DFT results

MACE-MPA-0 (machine-learned potential) predicts that Y4RuCu2Zn (R-3m) has a G_VRH of 35.73 GPa, a modulus of elasticity (Hill average) of 92.22 GPa, a C11 of 122.9 GPa, a C12 of 51.85 GPa, a C13 of 45.12 GPa and a C33 of 129.8 GPa.

PET-OMAD-S (machine-learned potential) predicts that In2AlGa2P4As (Cm) has a G_VRH of 34.96 GPa, a modulus of elasticity (Hill average) of 89.86 GPa, a highest Γ-point phonon frequency of the simulation cell of 416.1 cm-1, a ΔE_mix vs. Imm2 In2Al3P4As and Imm2 In2Ga3P4As of -0.991 meV/atom, a Poisson's ratio (Hill) of 0.285 and an empirical Vickers hardness estimate of 5.280 GPa.

PET-MAD-S 1.6 (machine-learned potential) gives YNbO4 (yttrium orthoniobate) (I4_1/amd) a G_VRH of 45.45 GPa, a modulus of elasticity (Hill average) of 122.3 GPa, a C11 of 232.7 GPa, a C12 of 70.44 GPa, a C13 of 78.22 GPa and a C33 of 268.9 GPa.

DFT (PBEsol) predicts that YbAuIn2 (Cmcm) has a G_VRH of 34.40 GPa, a modulus of elasticity (Hill average) of 89.05 GPa, a Poisson's ratio (Hill) of 0.294, an isotropic aggregate V_P of 3.275 km/s, a transverse sound velocity v_t of the polycrystalline aggregate of 1.767 km/s and a Debye temperature (elastic) of 207.7 K.

PET-MAD-S 1.6 (machine-learned potential) predicts that ordered InP0.8As0.2 (R-3m) has a G_VRH of 42.25 GPa, a modulus of elasticity (Hill average) of 106.5 GPa, a C11 of 128.7 GPa, a C12 of 45.85 GPa, a C13 of 48.79 GPa and a C33 of 121.2 GPa.

MACE-MPA-0 (machine-learned potential) gives NiAgSe3 (C2/m) a G_VRH of 15.45 GPa, a modulus of elasticity (Hill average) of 43.22 GPa, a Poisson's ratio (Hill) of 0.399, an isotropic aggregate V_P of 3.741 km/s, a transverse sound velocity v_t of the polycrystalline aggregate of 1.537 km/s and a Debye temperature (elastic) of 189.3 K.

MACE-MPA-0 (machine-learned potential) gives MgHg2STeSe (Cm) a G_VRH of 12.00 GPa, a modulus of elasticity (Hill average) of 32.18 GPa, a highest Γ-point phonon frequency of the simulation cell of 254.9 cm-1, a ΔE_mix vs. P3m1 MgHg2STe2 and P3m1 MgHg2SSe2 of 2.427 meV/atom, a Poisson's ratio (Hill) of 0.341 and an isotropic aggregate V_P of 2.863 km/s.

EAM (force field) gives Au8Ag (I4/mmm) a G_VRH of 29.41 GPa, a modulus of elasticity (Hill average) of 83.14 GPa, a C11 of 210.8 GPa, a C12 of 120.2 GPa, a C13 of 149.8 GPa and a C33 of 181.2 GPa.

MACE-MPA-0 (machine-learned potential) predicts that Pd6Ga6AlCd2 (R-3) has a G_VRH of 27.53 GPa, a modulus of elasticity (Hill average) of 75.12 GPa, a highest Γ-point phonon frequency of the simulation cell of 278.5 cm-1, a ΔE_mix vs. P-3m1 Pd2Ga2Al and P-3m1 Pd2Ga2Cd of -3.364 meV/atom, a Poisson's ratio (Hill) of 0.365 and an isotropic aggregate V_P of 3.973 km/s.

MACE-MPA-0 (machine-learned potential) predicts that Ti2Pt3Zn (C2/m) has a G_VRH of 67.16 GPa, a modulus of elasticity (Hill average) of 180.7 GPa, a Poisson's ratio (Hill) of 0.345, an isotropic aggregate V_P of 4.581 km/s, a transverse sound velocity v_t of the polycrystalline aggregate of 2.227 km/s and a Debye temperature (elastic) of 300.4 K.

MACE-MPA-0 (machine-learned potential) gives CaMg2Ir (Cmcm) a G_VRH of 30.39 GPa, a modulus of elasticity (Hill average) of 75.88 GPa, a Poisson's ratio (Hill) of 0.249, an isotropic aggregate V_P of 4.186 km/s, a transverse sound velocity v_t of the polycrystalline aggregate of 2.421 km/s and a Debye temperature (elastic) of 283.4 K.

DFT (r2SCAN) predicts that KMgSbBr2Cl4 (C2) has a G_VRH of 6.14 GPa, a modulus of elasticity (Hill average) of 16.39 GPa, a ΔE_mix vs. P312 KMgSbCl6 and P312 KMgSbBr6 of -1.404 meV/atom, a Poisson's ratio (Hill) of 0.335, an isotropic aggregate V_P of 2.934 km/s and a transverse sound velocity v_t of the polycrystalline aggregate of 1.460 km/s.

PET-OMAD-S (machine-learned potential) gives Ca4Al2N (I4_1/amd) a G_VRH of 36.02 GPa, a modulus of elasticity (Hill average) of 86.16 GPa, a C11 of 98.43 GPa, a C12 of 24.26 GPa, a C13 of 27.39 GPa and a C33 of 73.14 GPa.

DFT (r2SCAN) gives Mn4ZnGaC2 (P-6m2) (remark: doubtful) a G_VRH of 98.97 GPa, a modulus of elasticity (Hill average) of 240.8 GPa, a C11 of 270.0 GPa, a C12 of 62.50 GPa, a C13 of 84.54 GPa and a C33 of 273.2 GPa.

SevenNet-l3i5 (machine-learned potential) gives Zr8Zn2CdInC4 (Imm2) a G_VRH of 50.86 GPa, a modulus of elasticity (Hill average) of 132.0 GPa, a highest Γ-point phonon frequency of the simulation cell of 577.2 cm-1, a Poisson's ratio (Hill) of 0.298, an isotropic aggregate V_P of 5.184 km/s and a transverse sound velocity v_t of the polycrystalline aggregate of 2.781 km/s.

MACE-MPA-0 (machine-learned potential) gives La3Li3Bi2Sb2 (I-4) a G_VRH of 27.38 GPa, a modulus of elasticity (Hill average) of 66.96 GPa, a highest Γ-point phonon frequency of the simulation cell of 387.3 cm-1, a ΔE_mix vs. I-43d La3Li3Bi4 and I-43d La3Li3Sb4 of 1.492 meV/atom, a Poisson's ratio (Hill) of 0.223 and an isotropic aggregate V_P of 3.331 km/s.